DFT-r2SCAN predicts that a Zn atom (bonded to 4 O; 3.21 Å from the defect) at interstitial H (charge -1; as H on metal; nearest metals Zn at 1.7 Å, In at 2.0 Å, Ga at 2.4 Å, Zn at 3.0 Å and Ga at 3.1 Å) in melt-quenched amorphous InGaZnO4 (quench rate 3 K/ps) (remark: such values missed their lab check; a learned potential made the glass; usually not the lowest form at this charge) has a C_Q(⁶⁷Zn) of 12.4 MHz and a η_Q of 0.59.